Simulation summary

Compound, Symmetry, Theory, Remark, top zone-centre optical mode [cm-1]
SmCrTeO6, P-31c, r²SCAN+U, without LO-TO splitting, 740